Calculated properties

formula; symmetry; method; calculated energy by which the lowest direct gap exceeds the band gap with the DD-RSH-CAM functional [eV]
ZnIn₄P₄S; R3m, rhombohedral; DD-RSH-CAM with spin-orbit coupling; 0.00
AgGa₅S₈; P4̄2m, tetragonal; DD-RSH-CAM with spin-orbit coupling; 0.27
Y2Be2SiO7; P-421m; DD-RSH-CAM with spin-orbit coupling; 0.00
AgMg₂GaTe₄; I4̄, tetragonal; DD-RSH-CAM with spin-orbit coupling; 0.00
Li₂ZnS₂; P3m1, trigonal; DD-RSH-CAM with spin-orbit coupling; 0.00